Formula & Symmetry & Case & Theory & Remark & Result \\
\hline
monoclinic HfO2 & P21/c & Ba on Hf's site next to interstitial H, charge -3, on the O site with 3 Hf at 2.04 to 2.14 Å, atom: O with 2 Hf at 1.96 to 2.05 Å, 2 O at 2.37 to 2.51 Å and 1 Ba at 2.45 Å, part of the defect & r2SCAN ΔSCF & such values missed their lab check & O 1s core-level binding energy shift relative to the average over O sites in the perfect crystal -1.79 eV; initial-state component of the O 1s XPS chemical shift, referenced to the mean of all oxygen sites in the defect-free crystal -1.66 eV; ΔE$_{B}$(O 1s) due to final-state effects (vs. site-averaged O in the pristine host) -0.13 eV \\
fluorine-passivated anatase TiO$_{2}$(101), 5.2 terminal + 5.2 bridging F per nm² & - & Mo atom (in Cl2MoO2; bonded to 2 O and 2 Cl, and to 2 F of the surface) of reacted MoO2Cl2 (turned into Cl2FMoO2 (with F from the slab, on F and Ti)), θ = 0.86 nm⁻² & r2SCAN+rVV10 & other products may be lower & Δz above the uppermost heavy atom of the adsorbate-free surface 1.0 Å \\
cubic tungsten (W) & No. 229 & interstitial carbon atom at a ⟨100⟩-type edge dislocation, slip vector ⟨100⟩ on (011), line sense along ⟨011⟩, one defect per 8.9 Å of dislocation length & GGA-PBEsol & the same calculation in r2SCAN missed its lab check & dislocation binding energy E$_{b}$ (E$_{b}$ > 0 means attraction) 3.02 eV \\
In_n (n = 2) on O-precovered Mo(110) (½ ML O in threefold hollows, 2×1 periodicity) & - & lowest-energy structure lying parallel to the surface & r2SCAN+rVV10 & - & shortest In-In distance in the cluster 3.11 Å; min. distance to a surface oxygen atom 2.52 Å; total Bader charge of the cluster 0.74 e; sum of the Hirshfeld spin moments of the cluster atoms 0.0 μ_B; cluster–substrate binding energy excluding the relaxation of the detached cluster (positive = bound) 4.24 eV \\